Computed values

PBEsol predicts that Al2GaAsSb2 (space group P3m1) has a Hill-averaged shear modulus GH of 30.28 GPa, a Young's modulus E in the Hill approximation of 77.15 GPa, an elastic stiffness constant C11 of 100.0 GPa, an elastic stiffness constant C12 of 40.01 GPa, an elastic stiffness constant C13 of 27.70 GPa and an elastic stiffness constant C33 of 121.1 GPa.
PET-OMAD-S (machine-learned potential) gives MAX-phase GaMo2C a total-energy difference E − E_R3m of -3.09 meV atom⁻¹.
HISS gives Zn2HgS2Te (space group P3m1) a computed electronic band gap of 0.40 eV.
SevenNet-0 (machine-learned potential) predicts that RhNaF6 (space group R-3) has a ΔHf of -1.72 eV per atom.